Relaxed structures from a DFT study of interstitial H near the interface of HfO2 on GaN(0001)

They can include metastable forms and reference structures, such as a clean host or a free molecule. Learned potentials proposed many of the starting structures, and made any amorphous part.

A periodic cell (Ga75H5Hf36N75O73, charge -1), relaxed in r2SCAN:
264
Lattice="11.4785 0 0 -0.4415 11.47 0 0.3635 -0.1144 23.3649" pbc="T T T"
N 6.713 0.418 0.061
N 8.951 2.611 0.061
N 5.775 3.383 0.07
N 2.564 3.975 0.114
N 10.986 4.718 0.124
N 4.893 6.38 0.114
N 1.839 7.02 0.126
N 10.253 7.867 0.078
N 1.003 10.252 0.084
N 0.579 1.597 0.151
N 7.002 8.633 0.187
N 4.171 9.341 0.197
N 8.007 5.636 0.252
N 9.328 10.93 0.295
N 3.67 0.985 0.353
Ga 4.37 4.57 0.728
Ga 0.56 8.426 0.691
Ga 8.818 9.078 0.707
Ga 2.81 10.598 0.749
Ga 8.479 0.851 0.761
Ga 10.735 2.91 0.813
Ga 7.545 3.79 0.777
Ga 1.261 5.265 0.806
Ga 9.836 6.097 0.805
Ga 5.845 10.072 0.841
Ga 5.394 1.628 0.864
Ga 2.245 2.199 0.904
Ga 6.635 6.863 0.947
Ga 3.553 7.605 0.891
Ga -0.335 11.391 0.96
N 8.456 0.774 2.713
N 7.571 3.815 2.744
N 4.439 4.576 2.722
N 9.774 6.077 2.746
N 0.517 8.389 2.676
N 8.886 9.131 2.691
N 2.752 10.669 2.726
N 5.379 1.544 2.793
N 2.261 2.253 2.834
N 10.681 2.99 2.78
N 1.355 5.321 2.765
N 6.666 6.861 2.848
N 3.573 7.621 2.817
N 5.838 9.972 2.792
N -0.373 11.409 2.847
Ga 6.713 0.274 3.424
Ga 3.61 0.977 3.406
Ga 8.9 2.533 3.404
Ga 5.794 3.335 3.397
Ga 2.689 4.058 3.413
Ga 11.082 4.791 3.414
Ga 8.02 5.587 3.427
Ga 4.887 6.339 3.437
Ga 1.786 7.115 3.424
Ga 10.224 7.875 3.351
Ga 7.153 8.67 3.434
Ga 4.066 9.418 3.406
Ga 1 10.14 3.393
Ga 9.299 10.92 3.376
Ga 0.496 1.724 3.486
N 10.201 7.798 5.277
N 1.037 10.173 5.306
N 9.264 10.979 5.288
N 6.685 0.245 5.366
N 3.607 1.001 5.356
N 0.485 1.709 5.421
N 8.89 2.54 5.368
N 5.799 3.313 5.351
N 2.695 4.062 5.371
N 11.093 4.786 5.377
N 7.998 5.584 5.377
N 4.908 6.36 5.382
N 1.786 7.134 5.383
N 7.178 8.658 5.385
N 4.075 9.399 5.363
Ga 8.448 0.748 5.997
Ga 5.366 1.515 5.971
Ga 2.254 2.253 5.985
Ga 10.666 3.009 6.035
Ga 7.568 3.806 5.997
Ga 4.468 4.576 5.992
Ga 1.367 5.347 6.011
Ga 9.776 6.08 5.994
Ga 6.689 6.889 6.01
Ga 3.562 7.633 6.002
Ga 0.408 8.46 6.048
Ga 5.839 9.911 6.003
Ga 2.747 10.675 5.982
Ga 11.065 11.311 6.033
Ga 9.013 9.18 6.053
H 10.654 9.659 6.676
N 5.38 1.49 7.916
N 2.281 2.269 7.936
N 4.487 4.567 7.939
N 2.707 10.671 7.941
N 11.542 0.029 8.015
N 8.464 0.719 7.965
N 10.666 3.053 8.018
N 7.583 3.795 7.954
N 1.381 5.321 7.988
N 9.772 6.105 7.973
N 6.67 6.867 7.978
N 3.582 7.618 7.973
N 0.514 8.346 8.04
N 8.842 9.141 8.042
N 5.791 9.909 7.959
Ga 3.612 0.992 8.536
Ga 5.804 3.27 8.534
Ga 2.728 4.042 8.549
Ga 6.691 0.21 8.585
Ga 0.534 1.77 8.62
Ga 8.892 2.496 8.584
Ga 11.088 4.852 8.638
Ga 8.002 5.595 8.583
Ga 4.906 6.349 8.596
Ga 1.83 7.101 8.63
Ga 4.032 9.407 8.594
Ga 0.922 10.176 8.57
Ga 9.356 10.917 8.647
Ga 10.191 7.89 8.654
Ga 7.101 8.655 8.659
N 6.693 0.196 10.541
N 3.638 1.001 10.466
N 5.809 3.25 10.464
N 2.764 4.031 10.493
N 7.973 5.581 10.541
N 0.929 10.191 10.517
N 0.565 1.773 10.608
N 8.888 2.475 10.565
N 4.876 6.349 10.572
N 1.799 7.102 10.627
N 10.175 7.873 10.629
N 7.096 8.672 10.621
N 4.021 9.411 10.56
N 9.369 10.93 10.627
N 11.097 4.856 10.664
Ga 2.372 2.263 11.139
Ga 10.665 3.03 11.088
Ga 7.544 3.777 11.053
Ga 4.525 4.523 11.127
Ga 1.463 5.266 11.149
Ga 0.461 8.439 11.125
Ga 2.698 10.712 11.086
Ga 8.434 0.662 11.178
Ga 5.39 1.487 11.16
Ga 6.662 6.886 11.155
Ga 3.564 7.65 11.201
Ga 11.572 -0.024 11.259
Ga 9.693 6.116 11.31
Ga 5.758 9.938 11.286
Ga 8.867 9.155 11.362
O 10.584 2.806 12.947
O 7.504 3.659 12.925
H 8.842 9.241 12.916
O 2.498 11.021 12.873
O 5.356 1.285 12.967
O 2.516 2.38 13.038
O 4.812 4.221 12.955
O 2.066 5.245 12.964
O 6.405 6.885 13.001
O 0.62 8.621 13.009
O 0.325 0.074 13.141
O 8.292 0.6 13.112
O 9.224 6.212 13.087
O 3.387 7.861 13.093
O 5.62 9.928 13.152
Hf 8.804 2.458 13.911
Hf 1.534 7.035 13.888
Hf 0.695 1.925 13.982
Hf 6.456 5.093 14.094
Hf 3.914 0.823 14.168
Hf 5.135 8.026 14.192
Hf 3.357 4.336 14.35
Hf 1.224 10.188 14.34
O 4.709 6.023 14.63
Hf 6.877 11.068 14.645
O 11.433 5.972 14.681
Hf 9.426 6.172 15.021
O 6.82 8.987 14.974
O 8.927 4.096 15.067
O 1.868 0.802 15.165
O 1.485 3.4 15.206
O 3.076 10.441 15.176
O 10.456 1.831 15.37
O 2.414 5.904 15.43
O 5.56 0.387 15.548
O 7.75 1.697 15.538
O 3.978 2.527 15.467
O 1.455 8.263 15.483
O 7.431 6.323 15.593
O 6.033 4.087 15.783
O 11.324 10.146 15.803
O 8.548 10.707 15.872
O 4.294 8.37 16.121
O 9.693 7.927 16.234
Hf 0.693 4.935 16.327
Hf 10.712 0.169 16.67
Hf 6 2.217 16.704
Hf 7.83 8.82 16.656
Hf 9.357 3.123 16.915
O 9.986 5.242 16.86
Hf 4.191 10.386 16.856
Hf 2.509 2.206 17.047
Hf 2.982 7.118 17.002
O 6.24 10.167 17.118
Hf -0.004 8.579 17.187
O 4.648 5.843 17.311
O 2.423 4.343 17.37
Hf 6.672 5.452 17.43
O 0.716 6.579 17.519
O 0.843 1.177 17.559
O 7.53 3.441 17.602
O 11.39 3.571 17.592
O 3.547 0.507 17.708
O 6.88 7.501 17.918
O 2.051 8.894 17.865
O 9.793 1.415 18.043
O 4.421 2.823 18.108
O 10.64 10.197 18.195
O 6.114 0.91 18.345
O 8.201 9.567 18.659
Hf 3.818 4.723 18.811
O 8.419 5.803 18.805
O 4.432 9.811 18.838
Hf 10.395 5.626 18.856
O 3.072 6.716 19.066
O 10.432 7.656 19.11
Hf 11.524 2.252 19.192
Hf 6.381 10.559 19.153
O 2.124 2.705 19.32
O 5.86 4.846 19.259
Hf 4.314 1.146 19.623
O 10.059 3.718 19.616
Hf 7.912 7.584 19.718
Hf 2.855 8.919 19.714
Hf 9.648 10.475 19.945
O 11.394 0.564 20.323
O 2.359 10.722 20.345
O 8.355 0.161 20.421
O 6.441 8.918 20.44
O 5.703 0.047 20.731
O 5.535 2.499 20.693
O 1.368 5.108 20.717
O 1.353 7.884 20.838
O 3.899 4.692 20.965
O 9.041 8.746 20.998
O 10.059 5.899 21.055
O 4.002 7.912 21.119
Hf 6.145 4.404 21.175
O 6.894 6.452 21.173
O 11.18 9.857 21.219
O 2.954 1.489 21.326
O 11.655 2.858 21.275
O 7.922 3.409 21.255
Hf 10.844 7.83 21.296
Hf 2.639 6.43 21.427
Hf 7.084 1.327 21.485
Hf 2.119 3.338 21.456
Hf 1.45 -0.063 21.613
Hf 9.976 3.921 21.662
Hf 5.78 8.022 22.066
H 8.254 5.761 22.628
H 9.788 10.82 22.648
H 3.982 0.985 22.702

A periodic cell (Ga75H5Hf36N75O73, charge -1), relaxed in r2SCAN:
264
Lattice="11.4785 0 0 -0.4415 11.47 0 0.3635 -0.1144 23.3649" pbc="T T T"
N 8.955 2.591 0.045
N 6.717 0.416 0.069
N 5.785 3.364 0.056
N 2.577 3.964 0.098
N 10.989 4.72 0.116
N 4.897 6.37 0.087
N 1.839 7.027 0.111
N 10.257 7.872 0.085
N 1.002 10.248 0.108
N 0.58 1.577 0.157
N 8.018 5.632 0.242
N 7.007 8.637 0.187
N 4.169 9.342 0.201
N 9.341 10.915 0.314
N 3.675 0.972 0.37
Ga 4.383 4.557 0.718
Ga 0.559 8.425 0.707
Ga 8.823 9.071 0.729
Ga 8.489 0.83 0.761
Ga 10.74 2.903 0.794
Ga 7.554 3.78 0.762
Ga 1.276 5.261 0.778
Ga 9.844 6.103 0.808
Ga 5.844 10.074 0.839
Ga 2.803 10.589 0.772
Ga 5.4 1.622 0.878
Ga 2.248 2.194 0.898
Ga 6.635 6.857 0.92
Ga 3.559 7.598 0.875
Ga -0.331 11.383 0.991
N 8.471 0.735 2.716
N 7.586 3.808 2.72
N 4.462 4.565 2.711
N 1.388 5.319 2.724
N 9.786 6.092 2.749
N 0.514 8.387 2.706
N 8.89 9.12 2.722
N 5.386 1.541 2.806
N 2.267 2.253 2.831
N 10.685 2.996 2.751
N 6.66 6.86 2.814
N 3.583 7.617 2.801
N 5.827 9.97 2.789
N 2.731 10.663 2.761
N -0.37 11.417 2.884
Ga 6.719 0.267 3.427
Ga 3.612 0.979 3.416
Ga 8.907 2.511 3.377
Ga 5.824 3.334 3.416
Ga 2.711 4.055 3.402
Ga 11.111 4.798 3.375
Ga 8.019 5.589 3.399
Ga 4.894 6.33 3.422
Ga 1.804 7.101 3.396
Ga 10.226 7.869 3.405
Ga 7.134 8.659 3.41
Ga 4.061 9.413 3.405
Ga 0.98 10.135 3.435
Ga 9.313 10.9 3.413
Ga 0.495 1.758 3.489
N 8.887 2.437 5.297
N 11.191 4.835 5.292
N 7.965 5.637 5.313
N 6.694 0.226 5.368
N 3.605 0.993 5.365
N 0.472 1.786 5.424
N 5.856 3.316 5.365
N 2.741 4.057 5.36
N 4.903 6.356 5.369
N 1.828 7.124 5.359
N 10.213 7.833 5.371
N 7.13 8.656 5.365
N 4.048 9.404 5.362
N 0.949 10.155 5.388
N 9.334 10.893 5.367
Ga 11.532 -0.018 6.002
Ga 8.466 0.709 5.998
Ga 5.388 1.526 5.97
Ga 2.261 2.272 5.986
Ga 7.699 3.825 6.029
Ga 4.511 4.561 5.991
Ga 1.412 5.333 5.99
Ga 9.767 5.976 6.042
Ga 6.674 6.875 5.992
Ga 3.584 7.629 6
Ga 0.479 8.364 6.02
Ga 8.906 9.114 6.023
Ga 5.809 9.919 6.002
Ga 2.721 10.675 5.997
Ga 10.575 3.13 6.068
H 9.369 4.301 6.683
N 5.386 1.484 7.915
N 2.292 2.261 7.938
N 4.483 4.569 7.941
N 2.722 10.67 7.949
N 11.545 -0.028 7.963
N 8.474 0.726 7.965
N 7.544 3.781 8.007
N 1.379 5.329 7.973
N 9.791 6.144 8.036
N 6.682 6.869 7.967
N 3.583 7.622 7.968
N 0.494 8.381 7.987
N 8.895 9.161 7.989
N 5.808 9.907 7.956
N 10.712 3.01 8.084
Ga 3.627 0.993 8.538
Ga 2.724 4.046 8.547
Ga 6.7 0.216 8.584
Ga 0.554 1.73 8.621
Ga 8.9 2.512 8.591
Ga 5.789 3.264 8.551
Ga 11.087 4.841 8.646
Ga 8.014 5.584 8.589
Ga 4.913 6.349 8.593
Ga 1.818 7.112 8.608
Ga 7.133 8.655 8.634
Ga 4.049 9.405 8.596
Ga 0.947 10.174 8.568
Ga 9.356 10.931 8.641
Ga 10.201 7.899 8.672
N 6.704 0.198 10.537
N 3.65 1.001 10.469
N 5.803 3.247 10.483
N 2.763 4.034 10.493
N 0.94 10.191 10.511
N 0.581 1.75 10.609
N 8.893 2.478 10.578
N 7.977 5.586 10.552
N 4.881 6.352 10.569
N 1.799 7.113 10.604
N 10.187 7.89 10.641
N 7.119 8.676 10.595
N 4.034 9.412 10.557
N 9.382 10.933 10.617
N 11.106 4.857 10.677
Ga 2.382 2.262 11.139
Ga 10.68 3.023 11.075
Ga 7.544 3.779 11.052
Ga 4.524 4.527 11.13
Ga 1.467 5.274 11.148
Ga 6.67 6.892 11.147
Ga 0.471 8.446 11.135
Ga 2.711 10.714 11.088
Ga 8.446 0.668 11.175
Ga 5.4 1.485 11.17
Ga 3.568 7.653 11.192
Ga 11.583 -0.031 11.271
Ga 9.7 6.12 11.309
Ga 5.775 9.938 11.271
Ga 8.876 9.164 11.366
O 10.602 2.804 12.939
O 7.511 3.675 12.931
H 8.829 9.266 12.917
O 2.505 11.028 12.873
O 5.379 1.276 12.977
O 2.527 2.384 13.039
O 4.816 4.231 12.96
O 2.079 5.263 12.961
O 6.411 6.907 12.995
O 0.631 8.63 13.014
O 0.332 0.072 13.149
O 8.31 0.608 13.105
O 9.237 6.236 13.09
O 3.391 7.873 13.084
O 5.638 9.93 13.135
Hf 8.817 2.473 13.901
Hf 1.543 7.045 13.894
Hf 0.703 1.932 13.984
Hf 6.458 5.111 14.089
Hf 3.922 0.832 14.169
Hf 5.139 8.044 14.185
Hf 1.235 10.198 14.348
Hf 3.364 4.348 14.353
O 4.714 6.043 14.625
Hf 6.884 11.087 14.631
O 11.445 5.985 14.685
Hf 9.437 6.185 15.022
O 6.818 9.008 14.98
O 8.961 4.105 15.062
O 1.878 0.811 15.168
O 1.493 3.414 15.201
O 3.091 10.454 15.175
O 10.469 1.838 15.37
O 2.424 5.916 15.436
O 5.573 0.397 15.55
O 7.758 1.712 15.524
O 3.987 2.538 15.465
O 1.468 8.275 15.489
O 7.442 6.328 15.585
O 6.04 4.103 15.778
O -0.146 10.155 15.81
O 8.553 10.726 15.868
O 4.302 8.388 16.123
O 9.698 7.942 16.236
Hf 0.703 4.947 16.331
Hf 10.72 0.18 16.673
Hf 6.013 2.232 16.699
Hf 7.838 8.848 16.657
Hf 9.374 3.136 16.911
O 9.997 5.253 16.866
Hf 4.205 10.402 16.859
Hf 2.519 2.215 17.047
Hf 2.988 7.141 17.002
O 6.247 10.18 17.134
Hf -0.002 8.592 17.196
O 4.659 5.863 17.306
O 2.431 4.352 17.372
Hf 6.686 5.467 17.425
O 0.72 6.592 17.526
O 0.853 1.183 17.559
O 7.544 3.457 17.593
O 11.405 3.575 17.588
O 3.558 0.523 17.707
O 6.896 7.515 17.91
O 2.055 8.913 17.867
O 9.804 1.428 18.045
O 4.437 2.842 18.101
O 10.645 10.21 18.203
O 6.122 0.929 18.345
O 8.208 9.59 18.664
Hf 3.833 4.743 18.8
O 8.429 5.815 18.809
O 4.434 9.841 18.847
Hf 10.407 5.641 18.862
O 3.082 6.735 19.063
O 10.428 7.673 19.113
Hf 11.538 2.26 19.192
Hf 6.388 10.584 19.164
O 2.151 2.695 19.314
O 5.873 4.866 19.254
Hf 4.323 1.171 19.622
O 10.079 3.729 19.618
Hf 7.924 7.603 19.71
Hf 2.857 8.948 19.716
Hf 9.649 10.495 19.954
O 11.402 0.578 20.327
O 8.36 0.184 20.431
O 6.446 8.935 20.437
O 2.35 10.736 20.359
O 5.71 0.075 20.738
O 5.545 2.525 20.685
O 1.378 5.118 20.689
O 1.348 7.901 20.826
O 3.906 4.712 20.955
O 9.044 8.762 21.002
O 10.075 5.911 21.058
O 4.002 7.934 21.116
Hf 6.155 4.429 21.171
O 6.904 6.474 21.166
O 11.176 9.877 21.241
O 2.967 1.498 21.339
O 11.681 2.869 21.277
O 7.932 3.437 21.253
Hf 10.844 7.848 21.303
Hf 2.148 3.352 21.437
Hf 2.637 6.449 21.404
Hf 7.088 1.356 21.5
Hf 1.447 -0.043 21.632
Hf 9.992 3.93 21.661
Hf 5.784 8.035 22.057
H 8.279 5.759 22.616
H 3.996 0.96 22.717
H 9.821 10.785 22.669

A periodic cell (Ga75H5Hf36N75O73, charge +1), relaxed in r2SCAN:
264
Lattice="11.4785 0 0 -0.4415 11.47 0 0.3635 -0.1144 23.3649" pbc="T T T"
N 6.721 0.423 0.072
N 8.951 2.609 0.073
N 5.779 3.385 0.075
N 2.567 3.98 0.107
N 10.981 4.731 0.136
N 4.896 6.382 0.11
N 1.838 7.03 0.127
N 10.254 7.877 0.091
N 1 10.259 0.106
N 0.572 1.599 0.17
N 7.002 8.638 0.198
N 4.17 9.351 0.202
N 8.012 5.642 0.262
N 9.329 10.932 0.312
N 3.673 0.986 0.358
Ga 4.371 4.574 0.711
Ga 0.561 8.434 0.682
Ga 8.817 9.082 0.701
Ga 2.808 10.602 0.744
Ga 8.484 0.853 0.77
Ga 10.733 2.921 0.803
Ga 7.549 3.794 0.77
Ga 1.262 5.267 0.784
Ga 9.838 6.111 0.81
Ga 5.844 10.082 0.828
Ga 5.398 1.633 0.858
Ga 2.248 2.206 0.885
Ga 6.632 6.864 0.933
Ga 3.559 7.61 0.868
Ga -0.341 11.397 0.965
N 8.47 0.769 2.742
N 7.578 3.822 2.748
N 4.445 4.578 2.715
N 0.518 8.401 2.705
N 8.882 9.143 2.711
N 2.742 10.676 2.743
N 5.385 1.547 2.795
N 2.27 2.262 2.825
N 10.678 3.013 2.781
N 1.359 5.32 2.754
N 9.779 6.107 2.773
N 6.669 6.86 2.842
N 3.586 7.624 2.803
N 5.83 9.98 2.789
N -0.379 11.428 2.867
Ga 6.715 0.278 3.416
Ga 3.617 0.987 3.391
Ga 0.504 1.759 3.448
Ga 8.904 2.541 3.397
Ga 5.8 3.341 3.383
Ga 2.699 4.063 3.391
Ga 11.086 4.809 3.401
Ga 8.022 5.593 3.418
Ga 4.893 6.337 3.416
Ga 1.81 7.102 3.365
Ga 10.219 7.901 3.352
Ga 7.133 8.67 3.399
Ga 4.064 9.421 3.385
Ga 0.99 10.166 3.374
Ga 9.306 10.918 3.395
N 3.607 0.997 5.35
N 5.808 3.314 5.344
N 1.824 7.116 5.349
N 10.223 7.898 5.348
N 0.965 10.206 5.348
N 6.704 0.241 5.363
N 0.495 1.772 5.395
N 8.902 2.531 5.368
N 2.707 4.069 5.358
N 11.093 4.829 5.378
N 8.017 5.599 5.378
N 4.914 6.355 5.37
N 7.137 8.65 5.365
N 4.051 9.405 5.353
N 9.323 10.928 5.359
Ga 0.523 8.435 5.84
Ga 11.523 -0.015 5.975
Ga 8.461 0.743 6.005
Ga 5.377 1.516 5.96
Ga 2.277 2.271 5.97
Ga 10.657 3.051 6.027
Ga 7.576 3.806 5.987
Ga 4.478 4.573 5.984
Ga 1.383 5.331 6
Ga 9.776 6.111 6.001
Ga 6.68 6.873 6.002
Ga 3.594 7.629 5.99
Ga 8.89 9.156 6.017
Ga 5.812 9.924 5.99
Ga 2.74 10.685 5.973
H 0.102 7.381 7.552
N 11.518 -0.036 7.936
N 5.375 1.484 7.903
N 2.272 2.255 7.919
N 7.581 3.793 7.942
N 4.485 4.564 7.931
N 5.79 9.914 7.945
N 2.696 10.645 7.927
N 8.461 0.723 7.963
N 10.667 3.048 8.005
N 1.382 5.332 7.981
N 9.783 6.119 7.988
N 6.682 6.872 7.97
N 3.601 7.618 7.96
N 0.465 8.254 7.958
N 8.866 9.166 7.988
Ga 3.613 0.991 8.529
Ga 5.801 3.264 8.532
Ga 2.73 4.027 8.549
Ga 6.685 0.215 8.588
Ga 0.524 1.75 8.593
Ga 8.886 2.501 8.586
Ga 7.993 5.578 8.587
Ga 4.922 6.337 8.601
Ga 7.091 8.665 8.646
Ga 4.045 9.401 8.601
Ga 0.936 10.234 8.565
Ga 11.094 4.838 8.662
Ga 1.918 7.06 8.679
Ga 9.33 10.935 8.655
Ga 10.036 7.885 8.767
N 3.63 0.984 10.448
N 6.692 0.191 10.532
N 5.805 3.242 10.455
N 2.759 4.017 10.485
N 7.973 5.572 10.536
N 0.919 10.159 10.473
N 0.556 1.742 10.562
N 8.886 2.47 10.552
N 4.875 6.341 10.566
N 1.802 7.096 10.62
N 7.106 8.67 10.599
N 4.023 9.4 10.551
N 9.363 10.92 10.617
N 11.1 4.844 10.669
N 10.159 7.868 10.672
Ga 2.363 2.244 11.132
Ga 10.664 3.007 11.083
Ga 7.537 3.765 11.059
Ga 4.522 4.512 11.135
Ga 0.461 8.423 11.142
Ga 2.701 10.698 11.084
Ga 8.427 0.664 11.188
Ga 5.383 1.48 11.155
Ga 1.468 5.247 11.171
Ga 6.663 6.881 11.156
Ga 3.577 7.643 11.222
Ga 11.566 -0.037 11.264
Ga 9.683 6.083 11.339
Ga 5.759 9.937 11.288
Ga 8.846 9.165 11.4
O 10.589 2.786 12.93
O 7.511 3.653 12.92
H 8.824 9.258 12.944
O 2.486 11.009 12.857
O 5.346 1.275 12.952
O 2.498 2.362 13.015
O 4.817 4.218 12.953
O 2.082 5.252 12.96
O 6.407 6.888 12.99
O 0.62 8.614 12.998
O 0.323 0.069 13.121
O 8.291 0.602 13.105
O 9.208 6.208 13.097
O 3.388 7.861 13.09
O 5.623 9.918 13.139
Hf 8.811 2.455 13.924
Hf 1.535 7.032 13.902
Hf 0.694 1.926 13.993
Hf 6.476 5.094 14.097
Hf 3.909 0.818 14.163
Hf 5.141 8.029 14.198
Hf 1.225 10.185 14.348
Hf 3.382 4.344 14.368
O 4.722 6.026 14.625
O 11.436 5.968 14.673
Hf 6.881 11.073 14.658
Hf 9.431 6.178 15.037
O 6.823 8.991 14.972
O 8.918 4.1 15.067
O 1.868 0.791 15.154
O 1.493 3.406 15.192
O 3.082 10.438 15.161
O 10.457 1.839 15.37
O 2.424 5.914 15.431
O 5.557 0.39 15.541
O 7.751 1.69 15.535
O 3.975 2.523 15.456
O 1.451 8.273 15.48
O 7.434 6.328 15.589
O 6.024 4.088 15.774
O 11.321 10.15 15.803
O 8.553 10.711 15.87
O 4.294 8.372 16.119
O 9.697 7.929 16.239
Hf 0.701 4.936 16.326
Hf 10.713 0.172 16.678
Hf 6.002 2.218 16.704
Hf 7.834 8.824 16.657
Hf 9.361 3.13 16.922
O 9.994 5.244 16.857
Hf 4.192 10.387 16.851
Hf 2.517 2.206 17.049
Hf 2.984 7.122 17.012
O 6.244 10.178 17.108
Hf 0.001 8.586 17.193
O 4.651 5.852 17.311
O 2.435 4.343 17.357
Hf 6.675 5.459 17.427
O 0.723 6.584 17.514
O 0.847 1.185 17.556
O 7.529 3.448 17.594
O 11.398 3.579 17.595
O 3.552 0.509 17.705
O 6.882 7.506 17.916
O 2.06 8.901 17.863
O 9.797 1.425 18.046
O 4.426 2.823 18.104
O 10.647 10.204 18.2
O 6.12 0.918 18.349
O 8.208 9.572 18.656
Hf 3.827 4.722 18.803
O 8.428 5.81 18.799
O 4.439 9.825 18.837
Hf 10.405 5.632 18.855
O 3.073 6.718 19.076
O 10.445 7.662 19.115
Hf 6.39 10.568 19.147
Hf 11.527 2.258 19.191
O 2.13 2.722 19.32
O 5.866 4.849 19.254
Hf 4.323 1.14 19.625
O 10.062 3.723 19.614
Hf 7.92 7.589 19.713
Hf 2.862 8.935 19.713
Hf 9.65 10.481 19.949
O 11.404 0.569 20.321
O 2.361 10.735 20.345
O 8.363 0.167 20.421
O 6.449 8.927 20.434
O 5.712 0.05 20.735
O 5.54 2.503 20.695
O 1.351 5.126 20.72
O 1.356 7.906 20.838
O 3.895 4.7 20.956
O 9.044 8.749 21
O 10.057 5.905 21.059
O 4.005 7.927 21.122
Hf 6.151 4.407 21.164
O 6.897 6.46 21.172
O 11.176 9.867 21.239
O 2.954 1.495 21.332
O 11.662 2.864 21.281
O 7.929 3.416 21.261
Hf 10.847 7.837 21.291
Hf 2.13 3.35 21.431
Hf 2.636 6.441 21.407
Hf 7.091 1.331 21.482
Hf 1.448 -0.051 21.607
Hf 9.978 3.93 21.652
Hf 5.787 8.028 22.047
H 8.271 5.765 22.636
H 3.987 0.98 22.704
H 9.794 10.824 22.665
